Q: What does DD-PBE0 on HSE06 geometries give for W on In's site next to a vacancy of In in bixbyite In2O3 in Ia-3 (charge +1, spin 1/2, on the In site with 6 O at a mean 2.18 Å and the In site with 6 O at a mean 2.19 Å, about C1 symmetry, nucleus: In with 6 O at 2.15 to 2.20 Å, 4.51 Å from the atom with the most spin) (remark: this charge is never the stable one; the isotropic part lacks core polarization)?
A: The A_iso(¹¹⁵In) is -21.1 MHz and the b(¹¹⁵In) (A∥ = a + 2b) is 1.13 MHz.

Task: estimate the r2SCAN on HSE06 geometries result for a Ga atom occupying a P lattice site (GaP) in zinc-blende InP (charge -1, spin 1/2, about C1 symmetry, nucleus: In with 3 P at 2.55 to 2.58 Å and 1 Ga at 2.68 Å, 2.68 Å from the atom with the most spin) (remark: the isotropic part lacks core polarization; in a test radical the isotropic part was over 25% off the all-electron value).
Answer: A_iso(¹¹⁵In) 851 MHz and b(¹¹⁵In) (A∥ = a + 2b) 99.4 MHz